Simulation summary

[HSE06 (partly with r2SCAN force constants) + T-matrix and Boltzmann transport] 4H-SiC, substitutional Pd on the Si site, polytype 4H, h-type Si site, defect charge -1, unpaired electrons: 3, carrier scattering omitted, 1E20 defects/cm3, temperature 300 K, relaxation-time approx. (remark: the same calculation in r2SCAN missed its lab check on dopants that give free carriers; the defect's scattering is probably a little low; leaves out scattering by the defect's spin or reorientation; from a small supercell, whose images affect the defect strongly): phonon frequency at 50% thermal conductivity accumulation = 2.6 THz, phonon mean free path ℓ at which the normalised accumulated κ is 50% = 1100 nm
[PBEsol (partly with r2SCAN force constants) + T-matrix and Boltzmann transport] zinc-blende BP, substitutional Mg on the B site, q = -1, defect density 1×10²⁰ cm⁻³, RTA at 300 K, without phonon-carrier scattering (remark: the same calculation in r2SCAN missed its lab check on dopants that give free carriers): phonon frequency at 50% thermal conductivity accumulation = 2.8 THz, phonon mean free path ℓ at which the normalised accumulated κ is 50% = 840 nm